Task: estimate the r2SCAN ΔSCF on r2SCAN+rVV10 geometries result for a C atom (bonded to 3 H and N; one of 8 alike) of intact adsorbed Hf(NMe2)4 on bare Rh(111) (coverage 1.01 per nm²) (remark: not checked against measurements).
Answer: core-level C 1s binding-energy shift (relative to C bonded to 3 H and N in gaseous Hf(NMe2)4, a mean over 8 such atoms, after adding the adsorbate-free surface's work function) -0.37 eV, initial-state part of the C 1s shift (relative to C bonded to 3 H and N in gaseous Hf(NMe2)4, a mean over 8 such atoms, after adding the adsorbate-free surface's work function) 1.96 eV and final-state (screening) part of the C 1s shift (relative to C bonded to 3 H and N in gaseous Hf(NMe2)4, a mean over 8 such atoms, after adding the adsorbate-free surface's work function) -2.33 eV

Q: What does r2SCAN ΔSCF on r2SCAN+rVV10 geometries give for a C atom (in C11H24N3Zr; bonded to 3 H and N; one of 6 alike) of reacted ZrCp(NMe2)3 (turned into C11H24N3Zr (with H from the slab, on O)) on β-Si₃N₄ (0001) facet functionalized with OH at 6.0/nm² and NH at 6.0/nm² (areal coverage of 0.67 per square nanometer) (remark: not checked against measurements; the surface is metastable, as it has a lower form; other products may be lower)?
A: The ΔBE(C 1s) relative to C bound to 3 H and N in CpZr(NMe2)3 vapor is -0.18 eV, the initial-state part of the C 1s shift (relative to C bonded to 3 H and N in gaseous ZrCp(NMe2)3) is 0.62 eV and the screening contribution to the C 1s CLS vs. C bonded to 3 H and N in gas-phase cyclopentadienyl tris(dimethylamido)zirconium is -0.80 eV.

Task: estimate the PBEsol ΔSCF on r2SCAN+rVV10 geometries result for a C atom (in a molecule with no bond to the surface; bonded to 3 H and C; one of 2 alike) of intact adsorbed iPrOH on (0001) surface of α-quartz (SiO₂) with 9.7 geminal silanol groups per nm² (areal coverage of 0.70 per square nanometer) (remark: not checked against measurements).
Answer: carbon 1s binding-energy shift relative to gas-phase (CH3)2CHOH C bonded to 3 H and C, averaged over 2 such atoms -0.38 eV

Q: What does r2SCAN ΔSCF on r2SCAN+rVV10 geometries give for a C atom (in C3H9Si; bonded to 3 H and Si; one of 3 alike) of reacted SiHMe3 (split into C3H9Si (on O) and H (on La)) on clean (0001) surface of hexagonal La₂O₃ (areal coverage of 0.83 per square nanometer) (remark: not checked against measurements; other products may be lower; a little less sure, as it converged slowly)?
A: The core-level C 1s binding-energy shift (relative to C bonded to 3 H and Si in gaseous SiHMe3) is -1.00 eV and the final-state (screening) part of the C 1s shift (relative to C bonded to 3 H and Si in gaseous SiHMe3) is -1.19 eV.